Crystal; Case; Theory; Remark; Result
bare Ru(0001); reaction Mo(cht)(CO)3 → Mo(cht)(CO)2* + CO* (Mo(cht)(CO)3 = tricarbonyl(cycloheptatriene)molybdenum), 1.01 nm² cell; r²SCAN+rVV10; "this method missed its lab check on barriers; a higher saddle may lie on the way; a lower path may exist"; transition-state energy (relative to the separated reactants) -4.57 eV
a-Al₂O₃ with an OH site density of 7.2 sites/nm²; "reaction O-H* + Mo(PhEt)2 → O-Mo(PhEt)(PhEt·H)* (Mo(PhEt)2 = bis(ethylbenzene)molybdenum) at a full inhibitor layer of acetic acid (bound by AcOH + OH* → C2H3O2* + H2O; 5.4 per nm²), 1.11 nm² periodic slab model"; r²SCAN+rVV10; "not checked against measurements; an unconfirmed saddle; one patch of a glass that a learned potential made; the reference layer relaxed to a lower form; the slab has a lower form"; "transition-state energy (relative to the separated reactants) 4.03 eV; activation barrier (from the adsorbed state) 4.83 eV; shift of the transition-state energy by the inhibitor (inhibited less uninhibited surface, each at its best site) 3.76 eV"
bare W(110); "reaction [C4H12NSi]* + Zr(NMe2)4 → NMe2* + [C4H12NSi]Zr(NMe2)3* (Zr(NMe2)4 = tetrakis(dimethylamido)zirconium) at a full inhibitor layer of bis(dimethylamino)dimethylsilane (bound by SiMe2(NMe2)2 → SiC4H12N* + C2H6N*; 1.3 per nm²), 1.48 nm² cell"; rev-vdW-DF2//r²SCAN+rVV10; "not checked against measurements; from a constrained structure, not a true saddle"; "transition-state energy (relative to the separated reactants) 2.40 eV; activation barrier (from the adsorbed state) 3.06 eV"
bare C54-TiSi2(001); "reaction [C6H5N]H* + Hf(NMe2)4 → [C6H5N]Hf(NMe2)3* + HNMe2 (Hf(NMe2)4 = tetrakis(dimethylamido)hafnium) at a full inhibitor layer of aniline (bound by aniline → C6H6N* + H*; 4.5 per nm²), less one molecule per cell,, 1.57 nm² cell"; r²SCAN+rVV10; "not checked against measurements; other bonds change too; the slab has a lower form"; "transition-state energy (relative to the separated reactants) 0.64 eV; reaction energy (from the separated reactants to the adsorbed products) 0.53 eV; reaction energy (from the separated reactants to the separated products) 0.81 eV"
wurtzite CoO(0001) with 5.7 bridging OH per nm² (a model of cobalt's native oxide); "reaction O-H* + HfCl4 → O-HfCl3* + HCl at a full inhibitor layer of aniline (bound by aniline + OH* → C6H6N* + H2O; 3.6 per nm²), less one molecule per cell,, 1.40 nm² cell"; HSE06-D3(BJ)//r²SCAN+rVV10; "not checked against measurements; from a constrained structure, not a true saddle; the true top may be higher"; "transition-state energy (relative to the separated reactants) -1.85 eV; activation barrier (from the adsorbed state) 1.08 eV; shift of the transition-state energy by the inhibitor (inhibited less uninhibited surface, each at its best site) 0.85 eV"
amorphous SiO2 with 4.1 OH per nm²; "reaction O-H* + MoO2Cl2 → O-MoO2Cl* + HCl at a full inhibitor layer of 2,2,6,6-tetramethyl-3,5-heptanedione (enol) (bound by Hthd + OH* → C11H19O2* + H2O; 1.4 per nm²), less one molecule per cell,, 1.45 nm² cell"; r²SCAN+rVV10; "not checked against measurements; one patch of a glass that a learned potential made; the slab has a lower form"; "transition-state energy (relative to the separated reactants) -0.41 eV; activation barrier (from the adsorbed state) 0.56 eV; reaction energy (from the separated reactants to the adsorbed products) -0.74 eV; reaction energy (from the separated reactants to the separated products) -0.33 eV"
amorphous Si₃N₄, surface groups: 4.3 NH₂/nm² + 4.3 NH/nm²; "reaction [C5H7O2]* + Mo(PhEt)2 → [C5H7O2]Mo(PhEt)* + PhEt (Mo(PhEt)2 = bis(ethylbenzene)molybdenum) at a full inhibitor layer of acetylacetone (enol) (bound by Hacac + NH2* → C5H7O2* + NH3; 3.4 per nm²), less one molecule per cell,, 1.16 nm² periodic slab model"; rev-vdW-DF2//r²SCAN+rVV10; "not checked against measurements; from a constrained structure, not a true saddle; its edge-sharing tetrahedra may be unusually reactive; one patch of a glass that a learned potential made; the slab has a lower form; the top may be a constrained point on the way into the layer"; transition-state energy (relative to the separated reactants) 0.48 eV
bare (110) face of molybdenum; "reaction HfCl4 → HfCl4* (between the inhibitors) at a full inhibitor layer of trimethoxy(propyl)silane (bound by Si(nPr)(OMe)3 → SiC5H13O2* + CH2O* + ½ H2; 2.0 per nm²), 1.54 nm² periodic slab model"; rev-vdW-DF2//r²SCAN+rVV10; "not checked against measurements; the inhibitors move aside, over an unknown barrier; the top may be a constrained point on the way into the layer"; "transition-state energy (relative to the separated reactants) 0.13 eV; activation barrier (from the adsorbed state) 0.56 eV"
a-HfO₂ with an OH site density of 6.7 sites/nm²; "reaction O-H* + HfCp2Me2 → O-Hf(C5H5)2Me* + CH4 (HfCp2Me2 = bis(cyclopentadienyl)dimethylhafnium) at a full inhibitor layer of bis(dimethylamino)dimethylsilane (bound by SiMe2(NMe2)2 + H* → SiC4H12N* + C2H7N; 1.7 per nm²), less one molecule per cell,, 1.19 nm² periodic slab model"; optB88-vdW//r²SCAN+rVV10; "not checked against measurements; one patch of a glass that a learned potential made"; "transition-state energy (relative to the separated reactants) -0.28 eV; activation barrier (from the adsorbed state) 1.08 eV; shift of the transition-state energy by the inhibitor (inhibited less uninhibited surface, each at its best site) 0.18 eV; reaction energy (from the separated reactants to the adsorbed products) -2.61 eV; reaction energy (from the separated reactants to the separated products) -2.31 eV"
bare (111) face of copper; "reaction Hf(NMe2)4 → C8H23HfN4* + H* (by C-H scission; Hf(NMe2)4 = tetrakis(dimethylamido)hafnium) at a full inhibitor layer of 1,2,4-triazole (bound by triazole → C2H2N3* + ½ H2; 5.4 per nm²), less one molecule per cell,, 1.48 nm² periodic slab model"; rev-vdW-DF2//r²SCAN+rVV10; "not checked against measurements; the inhibitors move aside, over an unknown barrier"; "transition-state energy (relative to the separated reactants) -0.71 eV; activation barrier (from the adsorbed state) 0.53 eV; reaction energy (from the separated reactants to the adsorbed products) -1.63 eV"
clean TiN (100) facet; "reaction RuO4 → RuO3* + O* at a full inhibitor layer of benzotriazole (bound by benzotriazole → C6H4N3* + ½ H2; 5.0 per nm²), less one molecule per cell,, 1.78 nm² periodic slab model"; r²SCAN+rVV10; "not checked against measurements; the top may be a constrained point on the way into the layer"; "transition-state energy (relative to the separated reactants) 0.15 eV; shift of the transition-state energy by the inhibitor (inhibited less uninhibited surface, each at its best site) 7.13 eV"
amorphous TiO2 with 4.1 OH per nm²; "reaction [C2H5O]* + Ru(tmm)(CO)3 → [C2H5O]Ru(tmm)(CO)2* + CO (Ru(tmm)(CO)3 = tricarbonyl(trimethylenemethane)ruthenium) at a full inhibitor layer of ethanol (bound by EtOH + OH* → C2H5O* + H2O; 4.1 per nm²), less one molecule per cell,, 1.46 nm² cell"; r²SCAN+rVV10; "not checked against measurements; an unconfirmed saddle; one patch of a glass that a learned potential made"; "transition-state energy (relative to the separated reactants) 1.06 eV; activation barrier (from the adsorbed state) 1.69 eV"
amorphous Al2SiO5; reaction Si-O + NH3 → Si-NH2 + H-O of one molecule with one Si-O bond, at one 1.66 Å bond picked as typical, with the attacked Si bonded to 4 O, and the leaving O to 1 Si and 2 Al at angles of 106° and 116° to the bond; r²SCAN+rVV10; "barely checked against measurements; a learned potential made the glass; other bonds change too; probably about 0.2 eV too low, to judge by coupled cluster on molecules; the search is unsure in glasses with a metal; the attacked bond doesn't fully break"; transition-state energy (relative to the free gas and the empty glass) 2.02 eV
OH-terminated disordered RuO₂ layer on Ru(0001) at 3.8 OH/nm², modelling native ruthenium oxide; "reaction SiMe3(NMe2) → C5H14NSi* + H* (by C-H scission; SiMe3(NMe2) = (dimethylamino)trimethylsilane), 1.57 nm² periodic slab model"; optB88-vdW//r²SCAN+rVV10; "r2SCAN+rVV10 missed its lab check on barriers; its electronic state is in doubt; one patch of a glass that a learned potential made"; transition-state energy (relative to the separated reactants) -0.32 eV
OH-covered Cu₂O(100) (5.6 bridging OH per nm²), a model for native Cu oxide; "reaction [C5H7O2]* + Ru(tmm)(CO)3 → [C5H7O2]Ru(tmm)(CO)2* + CO (Ru(tmm)(CO)3 = tricarbonyl(trimethylenemethane)ruthenium) at a full inhibitor layer of acetylacetone (enol) (bound by Hacac + OH* → C5H7O2* + H2O; 2.8 per nm²), 1.43 nm² periodic slab model"; r²SCAN+rVV10; "not checked against measurements; an unconfirmed saddle"; "transition-state energy (relative to the separated reactants) 1.77 eV; activation barrier (from the adsorbed state) 2.19 eV"
amorphous Ta2O5 with 4.7 OH per nm²; reaction MoOF4 → MoOF3* + F*, 1.27 nm² cell; r²SCAN+rVV10; "this method missed its lab check on barriers; one patch of a glass that a learned potential made; the slab has a lower form"; transition-state energy (relative to the separated reactants) -1.30 eV
amorphous Si₄₂C₁₀O₆₄ cell representing H-free SiOC with 9 at.% C; reaction Si-O + NH3 → Si-NH2 + H-O of one molecule with one Si-O bond, attacked Si centre linked to 3 O and 1 C, at one 1.68 Å bond selected for a low-lying TS and product, leaving O shared by 2 Si at an angle of 125°; PBE0-D3(BJ) on r²SCAN+rVV10 geometries; "barely checked against measurements; the glass is a bond-switching model; probably about 0.2 eV too low, to judge by coupled cluster on molecules"; "transition-state energy (relative to the free gas and the empty glass) -0.41 eV; activation barrier (from the molecule's lowest state beside the bond) 0.47 eV"
amorphous SiO_x (x = 1.5) in a supercell of composition Si₄₄O₆₆; reaction Si-O + H2O → Si-OH + H-O of one molecule with one Si-O bond, attack on Si bonded to 4 O, cleaving one 1.63 Å bond to O that bridges 2 Si at 153°, site chosen for low product energy; r²SCAN on r²SCAN+rVV10 geometries; "barely checked against measurements; the glass is a bond-switching model; probably about 0.2 eV too low, to judge by coupled cluster on molecules"; "transition-state energy (relative to the free gas and the empty glass) 1.06 eV; activation barrier (from the molecule's lowest state beside the bond) 1.51 eV"
OH-terminated a-MoO₃ (4.1 OH/nm²) as a model for molybdenum native oxide; "reaction [C6H6N]* + Hf(NMe2)4 → NMe2* + [C6H6N]Hf(NMe2)3 (Hf(NMe2)4 = tetrakis(dimethylamido)hafnium) at a full inhibitor layer of aniline (bound by aniline + OH* → C6H6N* + H2O; 2.7 per nm²), 1.46 nm² periodic slab model"; optB88-vdW//r²SCAN+rVV10; "not checked against measurements; a structure isn't fully relaxed; an inhibitor lifts off the surface, over an unknown barrier; from a constrained structure, not a true saddle; its electronic state is in doubt; one patch of a glass that a learned potential made"; "transition-state energy (relative to the separated reactants) -1.11 eV; activation barrier (from the adsorbed state) 0.92 eV"